DFT results

When the gas-phase dissociative electron attachment e⁻ + Hdmpd → CH3CCHC(CH2)CH3 + CH3⁻ (parent molecule: 2,4-dimethyl-1,3-pentadiene) is calculated with ωB97M-V//ωB97X-D3(BJ) (remark: not checked against measurements), the thermochemical threshold energy at 0 K is 4.05 eV.
We ran DFT (r2SCAN) on monoclinic ZrO2 (P21/c) alloyed with Ge at 18.8% of the metal sites (0 GPa, Zr26Ge6O64 quasirandom supercell, single configuration) (remark: not checked against measurements; the monoclinic phase is strongly distorted) and found that its mean optical permittivity is 4.73.
When butanethiol adsorbed on Si(100)-(2×1) surface with one OH and one H per dimer and all OH groups aligned on one side of the row (1.18 nm² supercell, gas pressure 10 Pa) is calculated with transition-state theory on optB88-vdW//r²SCAN+rVV10 (remark: not checked against measurements), the log10 of the equilibrium fractional coverage by the intact molecule, ignoring reactions (250 °C) is -7.0.
We ran RPBE on r²SCAN geometries on Ir in solid solution in tetragonal copper dialuminide [I4/mcm] (rich limits from the elemental reference phases or the onset of spontaneous vacancy formation, neglecting secondary compound phases) (remark: the same calculation in r2SCAN missed its lab check; this route is in doubt) and found that its equilibrium activation energy of diffusion by Al vacancies, from its most stable site (Cu-rich) is 2.81 eV and its equilibrium activation energy of diffusion by Al vacancies, from its most stable site (Al-rich) is 3.73 eV.
We ran rev-vdW-DF2 on the reaction MoCp2* → Mo(Cp)* + (Cp)* on Mo(321) (remark: the barrier may be too low, as DFT didn't follow the whole path) and found that its Mo-C distance in the transition state (breaking bond) is 3.16 Å, its magnitude of the transition state's imaginary frequency (rigid slab) is 41 cm-1, its net Bader charge on the adsorbate in the transition state is -1.88 e and its zero-point correction to the forward barrier is -0.07 eV.
When N2H4 adsorbed on Ir(111) with a precoverage of 3.9 NH nm⁻² (supercell area of 1.03 nm²) is calculated with r²SCAN+rVV10//rev-vdW-DF2 (remark: the same calculation in rev-vdW-DF2 missed its lab check on clean surfaces; the layer has a lower arrangement that the search missed; the search may have missed a lower arrangement of the layer), the adsorption energy (negative if bound) is -1.46 eV and the change in adsorption energy from the clean surface (positive if weaker) is 0.53 eV.
When GaCl3 adsorbed on bare Co(0001) (coverage 1.19 per nm², intact) is calculated with r²SCAN+rVV10 (remark: at best metastable, as a reacted form is lower in r2SCAN+rVV10), the shortest bond from adsorbate Cl to surface Co is 2.54 Å, the shortest bond from adsorbate Ga to surface Co is 2.25 Å and the largest change in Ga-Cl bond length on adsorption is 0.171 Å.
We ran r²SCAN+rVV10 on a stack of α-In2Se3 (fourfold side down), α-In2Se3 (fourfold side down) and α-In2Se3 (fourfold side up) (bottom to top) in AbBcA BcCaB CbAaC stacking (stacking listed bottom to top, anions in uppercase) (remark: not checked against measurements) and found that its lattice constant (fixed at the lone layer's) is 4.028 Å and its magnitude of the electrostatic potential step across a lone α-In2Se3 layer on this lattice is 1.364 V.
We ran r²SCAN ΔSCF on r²SCAN+rVV10 geometries on a C atom (in a molecule with no bond to the surface; bonded to 3 H and C) of intact adsorbed EtI on a-SiO2 (4.1 OH/nm²) (surface concentration Γ = 0.69 nm⁻²) (remark: not checked against measurements; one small patch, and a learned potential made the glass; the surface is metastable, as it has a lower form) and found that its core-level C 1s binding-energy shift (relative to C bonded to 3 H and C in gaseous EtI) is -0.88 eV, its initial-state part of the C 1s shift (relative to C bonded to 3 H and C in gaseous EtI) is -0.01 eV and its final-state (screening) part of the C 1s shift (relative to C bonded to 3 H and C in gaseous EtI) is -0.87 eV.
When a substrate-free ZrO2 film 6 cation layers thick, cut parallel to the (110) plane of the tetragonal P42/nmc crystal (1 O removed from each face of the 26 Å² slab cell with 2 F added for each one, indexed using cell edges of 3.6, 3.6 and 5.2 Å) is calculated with r²SCAN+rVV10 (remark: not checked against measurements; it may have no barrier to the lower form; only metastable), the mean cation Bader charge in cation layer 1 (counted from the face with the higher vacuum level) is 2.69 e, the mean cation Bader charge in cation layer 2 (counted from the face with the higher vacuum level) is 2.68 e, the mean cation Bader charge in cation layer 3 (counted from the face with the higher vacuum level) is 2.68 e, the mean cation Bader charge in cation layer 4 (counted from the face with the higher vacuum level) is 2.68 e, the mean cation Bader charge in cation layer 5 (counted from the face with the higher vacuum level) is 2.69 e and the mean cation Bader charge in cation layer 6 (counted from the face with the higher vacuum level) is 2.69 e.
We ran detailed balance with unit sticking on rev-vdW-DF2 on C2H6(ads) on CoSi2(110) with Co/Si termination (remark: this method missed its lab check on binding energies) and found that its log10 of the desorption rate constant in s⁻¹ (200 °C) is 11.7, its log10 of the desorption rate constant in s⁻¹ (300 °C) is 12.0 and its log10 of the desorption rate constant in s⁻¹ (400 °C) is 12.2.
We ran ωB97M-V//ωB97X-D3(BJ) on the gas-phase ion-pair formation e⁻ + Al(MeCp) → Al⁺ + MeCp⁻ + e⁻ (remark: not checked against measurements) and found that its thermochemical threshold energy at 0 K is 8.06 eV.
We ran r²SCAN+rVV10 on wurtzite AlN with 4.17% Zn and 2.08% V on the cation sublattice (0 GPa, Al45Zn2VN48 quasirandom supercell, single configuration) (remark: this method missed its lab check) and found that its electromechanical coupling kt² is 6.5 %.
When gaseous Ir(C2H4)2(CH3) is calculated with ωB97X-D3(BJ), the dipole moment is 0.64 D.
When an isolated pair of neutral Sr and Cd atoms (lowest electronic state found, relative to the separate atoms) is calculated with scalar-relativistic ωB97M-V (remark: not checked against measurements), the interaction energy (0.7 Å apart) is 919.9 eV, the interaction energy (0.8 Å apart) is 557.3 eV, the interaction energy (0.9 Å apart) is 340.0 eV, the interaction energy (1 Å apart) is 213.9 eV, the interaction energy (1.1 Å apart) is 139.2 eV and the interaction energy (1.2 Å apart) is 93.12 eV.
When the mean line of the regular Al atoms inside the amorphous Al2O3 in a stack of monolayer MoS2 capped with amorphous Al2O3 is calculated with r²SCAN ΔSCF on HSE06+D3(BJ) geometries (remark: one small model of the interface), the core-level Al 2p binding energy (from the valence band maximum of monolayer MoS2, calibrated to one measured line) is 73.14 eV.
When the isolated neutral Sc–Au diatomic system (lowest state found, impact parameter b = 0, vs. Ecm) is calculated with scalar-relativistic ωB97M-V (remark: not checked against measurements), the distance of closest approach (at 1000 eV) is 0.637 Å and the distance of closest approach (at 3000 eV) is 0.4523 Å.
We ran LAK on r²SCAN geometries on a Zn atom (bonded to 4 O; 3.38 Å from the defect) at an O vacancy (charge 0; the missing O was bonded to 3 Ga; nearest metals Ga at 1.4 Å, Ga at 1.6 Å, Ga at 2.3 Å, Ga at 3.4 Å and Zn at 3.4 Å) in a-GaZnO (Ga:Zn = 2:1) (remark: such values missed their lab check; a learned potential made the glass) and found that its quadrupole coupling C_Q of ⁶⁷Zn is -15.9 MHz.
We ran r²SCAN+rVV10 on Pb-doped antipolar orthorhombic Pbca Hf0.5Zr0.5O2 with 9.38% Pb on the cation sites and 4.69% charge-compensating O vacancies on the O sites (0 GPa, Zr15Hf14Pb3O61 quasirandom supercell, single configuration) (remark: not checked against measurements) and found that its energy relative to the polar Pca21 phase is -11.2 meV per formula unit.
When a Zn atom (bonded to 4 O at 1.93 to 2.00 Å) in amorphous 1:2:1 indium-gallium-zinc oxide (non-defective cell, melt-quench realization 4) is calculated with LAK on r²SCAN geometries (remark: such values missed their lab check; a learned potential made the glass), the quadrupole coupling C_Q of ⁶⁷Zn is 28.2 MHz.
When Hf5Al3 [P63/mcm] is calculated with rev-vdW-DF2 (remark: has imaginary modes), the shortest Al-Al distance is 3.281 Å, the shortest Al-Hf distance is 2.796 Å and the shortest Hf-Hf distance is 2.824 Å.
We ran LAK on r²SCAN geometries on a Zn atom (bonded to 4 O; 3.77 Å from the defect) at an O vacancy (charge 0; the missing O was bonded to 2 In, 1 Ga and 1 Zn; nearest metals In at 1.9 Å, In at 2.2 Å, Ga at 2.4 Å, Zn at 3.0 Å and Zn at 3.4 Å) in amorphous 2:1:3 indium-gallium-zinc oxide (remark: such values missed their lab check; a learned potential made the glass; includes a lasting rearrangement of the glass) and found that its quadrupole coupling C_Q of ⁶⁷Zn is -33.3 MHz.
When polar orthorhombic (Pca21) ZrO2 with Gd on 6.25% of the cation sites and F on 3.12% of the anion sites (stress-free, one quasi-random Zr30Gd2O62F2 cell, single domain, axis 1 the long one and 3 along the polarization as counted from fluorite) is calculated with r²SCAN+rVV10, the clamped-ion piezoelectric constant e33 is 0.62 C/m², the internal-strain part of the piezoelectric constant e33 is -2.20 C/m² and the clamped-ion elastic constant C33 is 416 GPa.
We ran r²SCAN + dilute-defect thermodynamics on an Al antisite on the Ti site in tetragonal titanium trialuminide [I4/mmm] (tetragonal D0_22-ordered, space group I4/mmm (No. 139)) (remark: not checked against measurements; uses lower magnetic states in which it wasn't relaxed) and found that its effective (Arrhenius) formation energy at 300 °C (stoichiometric crystal) is 1.34 eV, its effective (Arrhenius) formation energy at 300 °C (0.2 at.% excess Al) is 0.00 eV and its effective (Arrhenius) formation energy at 300 °C (0.2 at.% excess Ti) is 2.68 eV.
When acid hydrolysis of the Si–O bond in the SiO2 cluster model Si(OH)2F-OSiH3 by aqueous H3O⁺ (1 M etchant, 6 more waters treated explicitly, associative channel) is calculated with PBE0-D3(BJ)/SMD//B3LYP-D4 (remark: this method missed its lab check; probably too high, as the hydronium must stay beside the bond), the Gibbs energy barrier at 25 °C (largest rise from the reactants or any minimum reached first) is 66.2 kJ/mol and the log10 of the Eyring rate per bond in s⁻¹ (25 °C, 1 mol/L of etchant) is 1.2.
We ran transition-state theory on r²SCAN+rVV10 on the reaction N-H* + Hf(OiPr)4 → N-Hf(OiPr)3* + iPrOH (Hf(OiPr)4 = tetraisopropoxohafnium) at a full inhibitor layer of acetic acid (bound by AcOH + NH2* → C2H3O2* + NH3; 4.3 per nm²), less one molecule per cell, on amorphous Si3N4 with 4.3 NH2 and 4.3 NH per nm² (1.16 nm² cell, gas at 10 Pa) (remark: not checked against measurements; its edge-sharing tetrahedra may be unusually reactive; one patch of a glass that a learned potential made; the slab has a lower form; with estimated vibrations) and found that its log10 of the reverse rate constant in s⁻¹ (250 °C) is 9.4 and its log10 of the reaction probability per collision (250 °C) is -7.5.
We ran DFT (LDA) on polar orthorhombic (Pca21) ZrO2 with Y on 6.25% of the cation sites and compensating vacancies on 1.56% of the O sites ((111) film at +1% biaxial strain, one quasi-random Zr30Y2O63 cell, uniform polarization reversal with oxygen crossing the cation planes, through Pbcm) (remark: not checked against measurements) and found that its switching barrier is 144.0 meV per formula unit, its energy of the reversed state relative to the start, with the dopants left in place is -0.4 meV per formula unit and its spontaneous polarization (half the charge switched along c) is 68.1 μC/cm².
We ran LAK on r²SCAN geometries on an In atom (bonded to 5 O; to 6 O without the defect; 2.47 Å from the defect) at an O vacancy holding one H (charge +1; as H on metal; the missing O was bonded to 2 In, 1 Ga and 1 Zn; nearest metals Ga at 1.9 Å, In at 2.4 Å, In at 2.5 Å, Zn at 2.6 Å and In at 3.4 Å) in amorphous 3:1:1 indium-gallium-zinc oxide (remark: such values missed their lab check, which had only other elements; a learned potential made the glass) and found that its quadrupole coupling C_Q of ¹¹⁵In is 137 MHz.
We ran ωB97X-D3(BJ) on the transition state of the gas-phase reaction Si(CH3)3(NHSi(CH3)3) + HOSiH2OSiH2OH → Si(CH3)3(OSiH2OSiH2OH) + Si(CH3)3(NH2) (singlet path; path: proton relay through the neighboring OH; second reactant: a molecular model of a pair of neighbouring silanols; surface modeled: silica) and found that its Si-N distance (breaking bond) is 1.86 Å, its Si-N Mayer bond order (breaking bond) is 0.78, its H-O distance (shorter breaking bond) is 1.43 Å, its H-O Mayer bond order (shorter breaking bond) is 0.27, its H-O distance (longer breaking bond) is 1.76 Å and its H-O Mayer bond order (longer breaking bond) is 0.21.
When W-site Ti at the symmetric tilt grain boundary with (112) boundary plane and [1-10] tilt axis in C11b WSi2 (replacing W at the most open boundary site, coverage of one solute atom per 0.82 nm²) is calculated with DFT (r2SCAN) (remark: not checked against measurements), the segregation energy from a substitutional site in bulk WSi2 (negative if bound) is -0.88 eV.
When N at the Cu(111)/α-quartz SiO2(0001) coincidence interface with O-terminated SiO2 (areal solute density 1/0.66 nm⁻², commensurate 4:1 surface cells, θ = 0°, ε(SiO2) = 2.8%, 2.8%) is calculated with RPBE (remark: the same calculation in r2SCAN missed its lab check; an idealized interface, with no sites tried inside the SiO2; the conductor would break within itself first; the bare oxygen-rich face may have a lower form), the Rice-Wang change in the work of separation per solute atom (negative if embrittling) (solute on the Cu fracture surface) is -0.99 eV.
When the gas-phase abstraction Ir(acac)(cod) + H → Ir(cyclo[CH2CH2CHCHCH2CHCHCH])(acac) + H2 (acac: acetylacetonate, cod: 1,5-cyclooctadiene) is calculated with transition-state theory with Eckart tunneling on PBE0-D3(BJ)//ωB97X-D3(BJ) (remark: not checked against measurements), the log10 of the rate constant in cm³ molecule⁻¹ s⁻¹ (100 °C, high-pressure limit) is -11.2, the log10 of the rate constant in cm³ molecule⁻¹ s⁻¹ (200 °C, high-pressure limit) is -11.0, the log10 of the rate constant in cm³ molecule⁻¹ s⁻¹ (300 °C, high-pressure limit) is -10.9 and the log10 of the rate constant in cm³ molecule⁻¹ s⁻¹ (400 °C, high-pressure limit) is -10.8.